Cu2B2S3Se in C2, +2% biaxial strain in the (001) plane by r²SCAN -> longest Cu bond length in the first coordination shell 2.393 angstrom, out-of-plane strain normal to (001) -1.461 %
distrontium cuprate in Immm, no. 71, ε_biax = -2% in the (010) plane by r²SCAN -> longest Cu bond length in the first coordination shell 1.991 angstrom, out-of-plane strain normal to (010) 1.353 %
Li5AgCu4 in Cmmm, -0.75% uniaxial strain along [100] by r²SCAN -> longest Cu bond length in the first coordination shell 2.645 angstrom, strain averaged over the two transverse directions 0.201 %
copper germanium sulfide in Imm2, no. 44, -1.2% strain applied along the [001] axis by r²SCAN -> longest Cu bond length in the first coordination shell 2.299 angstrom, strain averaged over the two transverse directions 0.483 %
wurtzite-kesterite copper zinc silicon sulfide, ε_biax = -1.2% in the (100) plane by r²SCAN -> longest Cu bond length in the first coordination shell 2.322 angstrom, out-of-plane strain normal to (100) 1.093 %
dicopper tin trisulfide in Imm2, no. 44, at 6 GPa by r²SCAN -> longest Cu bond length in the first coordination shell 2.261 angstrom, volumetric strain -6.572 %
BaLaCuO4 in I4mm, +1% biaxial strain in the (001) plane by r²SCAN (remark: doubtful: two programs disagree under PBEsol) -> longest Cu bond length in the first coordination shell 2.215 angstrom
Ir₂Rh₂Cu in Cm, no. 8, at 10 GPa by r²SCAN -> longest Cu bond length in the first coordination shell 2.658 angstrom, volumetric strain -3.118 %
Cu₂HgGeS₂Te₂ in Fmm2, no. 42 by r²SCAN -> longest Cu bond length in the first coordination shell 2.574 angstrom
Cu₂SiS₃ in Cmc2₁, no. 36, ε_biax = +1.5% in the (010) plane by r²SCAN -> longest Cu bond length in the first coordination shell 2.327 angstrom, out-of-plane strain normal to (010) -1.167 %
PdCu₂ in C2/m, no. 12, +2.4% strain applied along the [100] axis by r²SCAN -> longest Cu bond length in the first coordination shell 2.681 angstrom, strain averaged over the two transverse directions -0.961 %
V₆Pd₂CuAu in Amm2, no. 38, -3% strain applied along the [001] axis by r²SCAN -> longest Cu bond length in the first coordination shell 3.086 angstrom, strain averaged over the two transverse directions 1.267 %
CuNiO₂ in C2/m, no. 12, ε_biax = +1% in the (001) plane by r²SCAN (remark: doubtful) -> longest Cu bond length in the first coordination shell 1.970 angstrom, out-of-plane strain normal to (001) -0.847 %